monoclinic ZrO₂, Cl_O-Nb_Zr associate, charge -1, spin 1/2, on the O site with 3 Zr at a mean 2.09 Å, about C1 symmetry | DD-PBE0 on HSE06 geometries | net spin magnetization summed over all Cl sites: 0.03 electrons | net spin magnetization summed over all Nb sites: 0.83 electrons | net spin magnetization summed over all O sites: 0.18 electrons | net spin magnetization summed over all Zr sites: -0.04 electrons